Calculated properties

With PBEsol, we obtain for a neutral O interstitial in Ru5Rh4Pt in Pm (40-atom cell) a density of states within about 0.4 eV of the Fermi level of 1.158 states/eV per atom.

With HSE06, we obtain for strontium incorporated on the barium sublattice (next to 3 O) in IrBa<sub>6</sub>O<sub>2</sub> in C2/m (1/18 substitution) a density of states within about 0.4 eV of the Fermi level of 0.545 states/eV per atom.

Calculations on neutral lanthanum on the gallium site (4-fold site) in Ga<sub>3</sub>CuIr<sub>4</sub>La<sub>2</sub> in P-4m2 (30 atoms/cell) with N12 yield a density of states within about 0.4 eV of the Fermi level of 0.436 states/eV per atom.

Calculations on mercury incorporated on the magnesium sublattice in Cu<sub>4</sub>La<sub>2</sub>MgSi<sub>3</sub> in P-4m2 (1/4 substitution) with HISS yield a density of states within about 0.4 eV of the Fermi level of 0.328 states/eV per atom.

With PBEsol, we obtain for iron incorporated on the rhodium sublattice (next to 7 Mg, 6 Rh and 1 V) in Rh<sub>4</sub>VMg<sub>3</sub> in R-3m (1/16 substitution) a density of states within about 0.4 eV of the Fermi level of 0.498 states/eV per atom.

Calculations on platinum incorporated on the rhodium sublattice in AuPd<sub>2</sub>RhBa<sub>6</sub> in R3 (1/4 substitution) with TM yield a density of states within about 0.4 eV of the Fermi level of 0.640 states/eV per atom.

With r2SCAN, we obtain for manganese incorporated on the titanium sublattice in Pd<sub>5</sub>Ti<sub>2</sub> in P-1 (1/8 substitution) a density of states within about 0.4 eV of the Fermi level of 0.661 states/eV per atom, a spin polarisation near the Fermi level of -3.34 %, a net spin moment of the cell of 3.686 μB and a largest spin moment on one atom of 4.175 μB.

Calculations on antimony incorporated on the phosphorus sublattice in Sr<sub>4</sub>PSe<sub>2</sub> in P2<sub>1</sub>/m (1/4 substitution) with HSE06 yield a density of states within about 0.4 eV of the Fermi level of 0.357 states/eV per atom.

Calculations on lithium incorporated on the silver sublattice in Ga<sub>2</sub>InAg in P4/mmm (1/8 substitution) with HSE12s yield a density of states within about 0.4 eV of the Fermi level of 0.336 states/eV per atom.

Calculations on a neutral Co vacancy (13-fold site) in Ce2Fe12Co5 in R-3m (38-atom cell) with r2SCAN (remark: doubtful) yield a density of states within about 0.4 eV of the Fermi level of 0.974 states/eV per atom, a spin polarisation near the Fermi level of -68.89 %, a net spin moment of the cell of 73.76 μB and a largest spin moment on one atom of 2.857 μB.

With optB88-vdW, we obtain for the neutral silver vacancy (next to 3 Ag, 3 Ir and 8 Sc) in Ag<sub>3</sub>IrSc<sub>4</sub> in R-3m (32 atoms/cell) a density of states within about 0.4 eV of the Fermi level of 0.831 states/eV per atom.

Calculations on boron incorporated on the carbon sublattice in ZnHf<sub>2</sub>C in P6<sub>3</sub>/mmc (1/8 substitution) with r2SCAN+SOC yield a density of states within about 0.4 eV of the Fermi level of 0.544 states/eV per atom.

With r2SCAN, we obtain for the neutral yttrium vacancy (site 1 of 3) in Zr<sub>3</sub>Y<sub>5</sub>N<sub>8</sub> in R-3m (32 atoms/cell) a density of states within about 0.4 eV of the Fermi level of 0.134 states/eV per atom.

With LDA, we obtain for mercury incorporated on the aluminum sublattice (next to 2 Ni and 6 Ru) in Al<sub>7</sub>NiRu<sub>6</sub> in R-3 (1/14 substitution) a density of states within about 0.4 eV of the Fermi level of 0.691 states/eV per atom.

Calculations on As substituting for Si (next to 3 Pd, 1 Si and 5 Ti) in Ti2PdSi2 in C2/m (1 in 12) with HSE06 yield a density of states within about 0.4 eV of the Fermi level of 0.422 states/eV per atom.

With r2SCAN, we obtain for neutral copper on the aluminum site in AlGaCuHf in Pmmm (32 atoms/cell) a density of states within about 0.4 eV of the Fermi level of 0.365 states/eV per atom.

With MS-PBEl, we obtain for Al<sub>6</sub>NiFe<sub>5</sub> in Cmmm a density of states within about 0.4 eV of the Fermi level of 0.603 states/eV per atom, a spin polarisation near the Fermi level of -46.63 % and a largest spin moment on one atom of 1.052 μB.

With HSEsol, we obtain for the (010) surface of iridium monoboride (IrB) in Pnma (3.8-Å-thick slab) a density of states within about 0.4 eV of the Fermi level of 0.197 states/eV per atom.

Calculations on MgCa<sub>5</sub> in P-62m with HSEsol yield a density of states within about 0.4 eV of the Fermi level of 0.831 states/eV per atom.

With HSE06, we obtain for the neutral yttrium vacancy (site 1 of 2) in SnY<sub>4</sub>N<sub>2</sub>S in P-6m2 (32 atoms/cell) a density of states within about 0.4 eV of the Fermi level of 0.282 states/eV per atom.

Calculations on neutral thallium on the palladium site in PdTlF<sub>3</sub> in Pm-3m (40 atoms/cell) with PBEsol yield a density of states within about 0.4 eV of the Fermi level of 0.226 states/eV per atom.

Calculations on Al<sub>4</sub>HgAg<sub>7</sub> in C2/m (distant pair) with rev-vdW-DF2 yield a density of states within about 0.4 eV of the Fermi level of 0.258 states/eV per atom.

Calculations on a neutral Zr vacancy (10-fold site) in Zr3CoSi3 in C2/m (42-atom cell) with r2SCAN+SOC yield a density of states within about 0.4 eV of the Fermi level of 0.505 states/eV per atom.

Calculations on SnAl<sub>2</sub>LaSi in Cmcm with r2SCAN yield a density of states within about 0.4 eV of the Fermi level of 0.587 states/eV per atom and a highest zone-centre vibration of the computed cell of 343.1 cm⁻¹.